Calculated properties

Compound; Case; Theory; Remark; Result
Ga-Zn-O in the amorphous phase (Ga:Zn at. ratio 1:1); O atom (neighbours Ga at 1.84 Å (which has 4 O), Ga at 1.92 Å (5 O), Zn at 1.97 Å (4 O)), pristine, quenched model 6, 1 eV broadening, energies calibrated against the measured ZnO peak; r2SCAN with a full core hole; "such values missed their lab check; a learned potential made the glass"; "oxygen K-edge photoabsorption onset (defined by σ reaching 0.25 Mb) 532.46 eV; O K-edge XAS centroid (528–548 eV) 538.77 eV; 1st peak energy in O K-XANES (of 3 peaks) 534.8 eV; O K-edge absorption peak energy (2nd of 3 peaks) 537.9 eV; position of the 3rd of 3 oxygen K-edge X-ray absorption peaks 543.9 eV"
amorphous phase of In-Ga-Zn-O with 2:3:1 cation stoichiometry; "O atom (of a hydroxyl; neighbours Ga at 1.96 Å (which has 5 O), Ga at 2.09 Å (5 O), In at 2.19 Å (6 O); H at 0.989 Å; 0.99 Å from the defect) at interstitial H (charge +1; as a hydroxyl; nearest metals Ga at 2.6 Å, Ga at 2.6 Å, In at 2.7 Å, Zn at 2.8 Å and Ga at 2.8 Å), broadening of 1 eV, energy axis shifted so the ZnO peak matches experiment"; LAK with a full core hole on r2SCAN geometries; "such values missed their lab check; a learned potential made the glass; includes a lasting rearrangement of the glass"; "oxygen K-edge photoabsorption onset (defined by σ reaching 0.25 Mb) 534.07 eV; O K-edge XAS centroid (528–548 eV) 540.17 eV; 1st peak energy in O K-XANES (of 3 peaks) 535.6 eV; O K-edge absorption peak energy (2nd of 3 peaks) 537.8 eV; position of the 3rd of 3 oxygen K-edge X-ray absorption peaks 541.4 eV"
amorphous In-Ga-Zn oxide (In:Ga:Zn = 2:1:3); O atom (neighbours Zn at 2.01 Å (which has 4 O), In at 2.19 Å (6 O), In at 2.21 Å (6 O), In at 2.23 Å (6 O)), defect-free, quenched sample 1, 1 eV broadening, energy scale calibrated to ZnO's measured peak; r2SCAN with a full core hole; "such values missed their lab check; a learned potential made the glass"; "oxygen K-edge photoabsorption onset (defined by σ reaching 0.25 Mb) 531.82 eV; O K-edge XAS centroid (528–548 eV) 538.09 eV; 1st peak energy in O K-XANES (of 3 peaks) 533.2 eV; O K-edge absorption peak energy (2nd of 3 peaks) 535.5 eV; position of the 3rd of 3 oxygen K-edge X-ray absorption peaks 538.8 eV"
In-Ga-O in the amorphous phase (In:Ga at. ratio 1:5); "O atom (neighbours Ga at 1.81 Å (which has 4 O), Ga at 1.91 Å (4 O), Ga at 2.01 Å (6 O); 3.63 Å from the defect) at an O vacancy (charge 0; the missing O was bonded to 3 Ga; nearest metals Ga at 1.4 Å, Ga at 1.8 Å, Ga at 2.2 Å, Ga at 3.4 Å and Ga at 3.4 Å), broadening of 1 eV, energy axis shifted so the ZnO peak matches experiment"; r2SCAN with half a core hole; "such values missed their lab check; a learned potential made the glass"; "oxygen K-edge photoabsorption onset (defined by σ reaching 0.25 Mb) 532.74 eV; O K-edge XAS centroid (528–548 eV) 539.63 eV; 1st peak energy in O K-XANES (of 3 peaks) 534.4 eV; O K-edge absorption peak energy (2nd of 3 peaks) 540.2 eV; position of the 3rd of 3 oxygen K-edge X-ray absorption peaks 543.1 eV"
In-Ga-O in the amorphous phase (In:Ga at. ratio 1:1); O atom (neighbours Ga at 1.95 Å (which has 6 O), Ga at 2.00 Å (5 O), Ga at 2.02 Å (5 O), In at 2.33 Å (6 O)), pristine, quenched model 5, 1 eV broadening, energies calibrated against the measured ZnO peak; r2SCAN with half a core hole; "such values missed their lab check; a learned potential made the glass"; "oxygen K-edge photoabsorption onset (defined by σ reaching 0.25 Mb) 532.59 eV; O K-edge XAS centroid (528–548 eV) 539.14 eV; 1st peak energy in O K-XANES (of 2 peaks) 534.9 eV; O K-edge absorption peak energy (2nd of 2 peaks) 540.3 eV"
amorphous InGaZnO4 of low density (5.53 g/cm³); O atom (neighbours Ga at 1.82 Å (which has 4 O), Zn at 1.89 Å (4 O), Zn at 1.90 Å (5 O)), defect-free, quenched sample 6, 1 eV broadening, energy scale calibrated to ZnO's measured peak; r2SCAN with half a core hole; "such values missed their lab check; a learned potential made the glass"; "oxygen K-edge photoabsorption onset (defined by σ reaching 0.25 Mb) 532.72 eV; O K-edge XAS centroid (528–548 eV) 539.19 eV; 1st peak energy in O K-XANES (of 2 peaks) 536.8 eV; O K-edge absorption peak energy (2nd of 2 peaks) 543.5 eV"
amorphous phase of In-Ga-Zn-O with 1:1:2 cation stoichiometry; O atom (neighbours Zn at 1.96 Å (which has 4 O), In at 2.03 Å (4 O), In at 2.07 Å (5 O)), pristine, quenched model 8, 1 eV broadening, energies calibrated against the measured ZnO peak; r2SCAN with half a core hole; "such values missed their lab check; a learned potential made the glass"; "oxygen K-edge photoabsorption onset (defined by σ reaching 0.25 Mb) 530.73 eV; O K-edge XAS centroid (528–548 eV) 538.42 eV; 1st peak energy in O K-XANES (of 3 peaks) 532.7 eV; O K-edge absorption peak energy (2nd of 3 peaks) 538.0 eV; position of the 3rd of 3 oxygen K-edge X-ray absorption peaks 544.8 eV"